First-principles data

Formula & Symmetry & System & Functional & Remark & Result \\
\hline
ferroelectric orthorhombic hafnium(IV) oxide & - & B-on-O substitution (BO), at the 4a Wyckoff position with 3 Hf + 1 O neighbours, average distance 2.21 Å & DD-RSH-CAM & - & transition level above valence band (-1/-3) 5.33 eV; transition level below conduction band (-1/-3) 1.77 eV \\
amorphous SiO$_{2}$ with 4.1×10¹⁴ OH/cm² & - & reaction O-H* + MoO2Cl2 → O-MoO2Cl* + HCl at a full inhibitor layer of CF3COOH (bound by CF3COOH + OH* → C2O2F3* + H2O; 3.4 per nm²), 1.45 nm² supercell & optB88-vdW//r2SCAN+rVV10 & not checked against measurements; one patch of a glass that a learned potential made; the slab has a lower form & transition-state energy (relative to the separated reactants) 0.89 eV; activation barrier (from the adsorbed state) 1.42 eV; reaction energy (from the separated reactants to the adsorbed products) 0.33 eV; reaction energy (from the separated reactants to the separated products) 0.63 eV \\
pristine (001) facet of C54-type TiSi$_{2}$ & - & Cl atom (bonded to Ti of the surface; one of 2 alike) of reacted Cl2 (split into 2 × Cl (on Ti)), areal coverage of 0.64 per square nanometer & r2SCAN+rVV10 & the thin slab distorts; the surface is metastable, as it has a lower form; other products may be lower & bond length Cl-Ti (to the surface) 2.26 Å; height above the adsorbate-free surface's top heavy atom 2.4 Å \\
V–Au pair (neutral atoms, isolated) & - & lowest electronic state found, relative to the separated-atom limit & scalar-relativistic LDA & not checked against measurements & interaction energy (1.3 Å apart) 36.23 eV; interaction energy (1.4 Å apart) 22.07 eV; interaction energy (1.5 Å apart) 12.91 eV; interaction energy (1.6 Å apart) 6.926 eV; interaction energy (1.8 Å apart) 0.478 eV; interaction energy (2 Å apart) -2.189 eV \\
β-trisilicon tetranitride & P6$_{3}$/m & Sb-on-Si substitution (SbSi), charge state -1, off-site Sb (interstitial–vacancy-like), free-carrier scattering neglected, defect concentration 1×10²⁰ cm⁻³, directionally averaged & r2SCAN + T-matrix and Boltzmann transport & this method missed its lab check on dopants that give free carriers; the defect's scattering is probably a little low; this method makes the pure crystal's conductivity far too high & lattice thermal conductivity at 300 K (free paths limited by boundaries to 20 nm) 16.0 W/(m K); lattice thermal conductivity at 300 K (free paths limited by boundaries to 100 nm) 27.6 W/(m K); lattice thermal conductivity at 300 K (free paths limited by boundaries to 1000 nm) 41.2 W/(m K) \\
Si(001)-2x1:H & - & reaction H* + H* → H2(g) (recombinative desorption) at neighbouring atoms of two dimers in one row (Si-H and C-H), 2.36 nm² surface cell & rev-vdW-DF2//r2SCAN+rVV10 & not checked against measurements & reaction energy (to the separated products) 2.61 eV; reaction energy (to the adsorbed products, before desorption) 2.53 eV; desorption energy of the gaseous product 0.08 eV \\
Si(110) surface with all other sites capped by H & - & band of the Si-Si stretch of SiH3 bonded to Si (mixed with the motion of the slab's own bonds; one mode per cell) at the reacting site before the step SiH3* → SiH* + H2(g) (at two bonded surface atoms (Si-SiH3 and Si-H)), cell area 1.3 nm² & DFT (PBEsol) & not checked against measurements; less sure, as it couples to atoms that were held & infrared intensity (per cell, field normal to the surface) 0.2 km/mol \\
adsorbed SiF$_{2}$ on Co/Si-terminated CoSi$_{2}$(110) & - & - & rev-vdW-DF2 & - & shortest bond from adsorbate Si to surface Co 2.18 Å; shortest bond from adsorbate Si to surface Si 2.44 Å; longest F-Si bond length within the adsorbate 1.61 Å \\
α-gallium sesquioxide & R-3c & Ge-on-Ga substitution (GeGa), net charge +1 per defect, number density 1 x 10^20/cm^3, scattering by free charge carriers excluded & PBEsol (partly with r2SCAN force constants) + T-matrix and Boltzmann transport & the same calculation in r2SCAN missed its lab check on dopants that give free carriers; the defect's scattering is probably a little low & mean phonon-defect scattering rate from the force-constant change alone (1.5 THz) 0.066 ns⁻¹; mean phonon-defect scattering rate from the force-constant change alone (2 THz) 0.32 ns⁻¹; mean phonon-defect scattering rate from the force-constant change alone (3 THz) 3.9 ns⁻¹; mean phonon-defect scattering rate from the force-constant change alone (4 THz) 17 ns⁻¹; mean phonon-defect scattering rate from the force-constant change alone (6 THz) 15 ns⁻¹; mean phonon-defect scattering rate from the force-constant change alone (8 THz) 42 ns⁻¹ \\
RuHfSb & F-43m & - & r2SCAN meta-GGA & - & lattice constant a 6.284 Å \\
gaseous GeCl2(NH2) & - & name: amidodichlorogermanium & ωB97M-V//ωB97X-D3(BJ) & - & Cl 3p share of the orbital emptied by vertical ionization 28 %; Ge 4p share of the orbital emptied by vertical ionization 24 %; Ge 4s share of the orbital emptied by vertical ionization 24 %; N 2p share of the orbital emptied by vertical ionization 20 %; share of the orbital emptied by vertical ionization that lies outside the free atoms' occupied shells 4 %; root-mean-square radius of the orbital emptied by vertical ionization 1.9 Å \\
gaseous Co(iPr-amd) & - & name: (N,N'-diisopropylacetamidinato)cobalt & r2SCAN-D4//ωB97X-D3(BJ) & not checked against measurements; a ground state's spin is unsure & adiabatic electron affinity 0.63 eV; anion vertical detachment energy 0.81 eV \\
gaseous SiH(NEt2) & - & name: (diethylamido)hydridosilicon & ωB97M-V without VV10//ωB97X-D3(BJ) & - & dipole moment 2.21 D \\
low-density amorphous InGaZnO$_{4}$ (5.24 g/cm³) & - & Zn atom (bonded to 4 O; 3.10 Å from the defect) at an O vacancy holding two H (charge +2; as one H on metal and a hydroxyl; the missing O was bonded to 2 Ga and 1 Zn; nearest metals Ga at 1.8 Å, Zn at 2.0 Å, Ga at 2.7 Å, Zn at 3.1 Å and Zn at 3.6 Å) & r2SCAN meta-GGA & such values missed their lab check; a learned potential made the glass & quadrupole coupling C_Q of ⁶⁷Zn 38.5 MHz; field-gradient asymmetry η 0.62 \\
cobalt metal & P6$_{3}$/mmc & interstitial N (N$_{\mathrm{i}}$) diffusion, ferromagnetic, in the fastest direction, within the (001) plane, under 1 bar of N2, as if the solution stayed dilute and no compound formed & r2SCAN + harmonic transition-state theory on rescaled RPBE geometries and vibrations & the same calculation in RPBE missed its lab check on diffusivities; this functional tends to overestimate metals' moments & log10 of the permeability in atoms/(m s) (100 °C) -10.1; log10 of the permeability in atoms/(m s) (400 °C) 2.5; log10 of the permeability in atoms/(m s) (800 °C) 8.4 \\
reaction MoBr4(g) + N2H4(g) → Mo(s) + N2(g) + 4 HBr(g) & - & - & ωB97M-V with measured sublimation enthalpies & this method missed its lab check & reaction enthalpy at 298 K -1.09 eV \\
non-crystalline In-Zn oxide of metal composition In:Zn = 1:1 & - & In atom (bonded to 5 O; 2.13 Å from the defect) at an O vacancy (charge +2; the missing O was bonded to 3 In and 1 Zn; nearest metals In at 2.1 Å, Zn at 2.5 Å, In at 2.6 Å, In at 2.6 Å and In at 3.5 Å) & r2SCAN meta-GGA & such values missed their lab check, which had only other elements; a learned potential made the glass; includes a lasting rearrangement of the glass & quadrupole coupling C_Q of ¹¹⁵In 154 MHz; field-gradient asymmetry η 0.28 \\
V_O–N complex near the a-Al$_{2}$O$_{3}$/a-InGaZnO$_{4}$ interface & - & 1.4 Å deep in a-Al$_{2}$O$_{3}$, measured from interface 2 & HSE06 hybrid DFT & one site in one model & net spin moment (charge state +2) 1 μB; length of the N atom's shortest bond, to O (charge state +2) 1.39 Å; intrinsic atomic orbital (IAO) charge of the N atom (charge state +2) -0.41 e; largest Hirshfeld spin of one atom, on N (charge state +2) 0.56 μB \\
amorphous In-Ga-Zn oxide (In:Ga:Zn = 1:3:6) & - & H atom (of a hydroxyl; nearest O at 0.980 and 1.76 Å; its O has Zn at 1.93 Å (which has 4 O), Zn at 1.98 Å (4 O)) at interstitial H (charge -1; as a hydroxyl; nearest metals Zn at 2.4 Å, Zn at 2.5 Å, Zn at 2.6 Å, Ga at 2.6 Å and Zn at 3.0 Å) & r2SCAN meta-GGA & such values missed their lab check, which had only other elements; a learned potential made the glass; metals trap two of the electrons, and in HSE06 such forms are almost never as stable as charge +1; includes a lasting rearrangement of the glass & quadrupole coupling C_Q of ²H 0.242 MHz; field-gradient asymmetry η 0.06 \\
[MnF$_{2}$(H$_{2}$O)$_{4}$]⁺(aq)/[MnF$_{2}$(H$_{2}$O)$_{4}$](aq) half-cell & - & - & ωB97M-V/SMD//B3LYP-D4 with no outer waters and a literature proton hydration energy & this method missed its lab check; the method's mean absolute error on like measurements is 0.49 V & standard reduction potential vs SHE 0.87 V \\
isolated slab with 12 metal-atom layers built from bulk ferroelectric Pca21 ZrO$_{2}$ in the (101) orientation & - & polar direction c, 37 Å² surface cell with 1 F⁻ attached to the positive face and 1 O exchanged for F on the negative face & r2SCAN+rVV10 & not checked against measurements & mean bond length in cation layer 7 (counted from the polarization's positive face) 2.148 Å; mean bond length in cation layer 8 (counted from the polarization's positive face) 2.147 Å; mean bond length in cation layer 9 (counted from the polarization's positive face) 2.144 Å; mean bond length in cation layer 10 (counted from the polarization's positive face) 2.147 Å; mean bond length in cation layer 11 (counted from the polarization's positive face) 2.144 Å; mean bond length in cation layer 12 (counted from the polarization's positive face) 2.060 Å \\
a 2-atom Ni cluster on bare TiN(100) & - & lowest flat-lying form & r2SCAN+rVV10 & - & shortest Ni-Ni distance within the cluster 2.28 Å; shortest distance to a surface N atom 1.80 Å; net Bader charge on the cluster -0.33 e; net Hirshfeld spin moment on the cluster 1.0 μB; adhesion energy against the free cluster frozen in this shape (positive if bound) 4.51 eV \\
IL-type (ilmenite) SmAlO$_{3}$ & - & at zero stress & DFT (PBEsol) & not checked against measurements; the ilmenite-type cell's phonons weren't tested & energy relative to the perovskite phase 1189.0 meV per formula unit \\
amorphous multicomponent oxide with In, Ga and Zn cations in a mole ratio of 2:2:1 & - & In atom (bonded to 5 O; 3.08 Å from the defect) at interstitial H (charge -1; as H on metal; nearest metals In at 1.9 Å, In at 2.0 Å, Ga at 2.6 Å, Ga at 3.1 Å and In at 3.1 Å) & LAK on r2SCAN geometries & such values missed their lab check, which had only other elements; a learned potential made the glass; usually not the lowest form at this charge & quadrupole coupling C_Q of ¹¹⁵In 286 MHz \\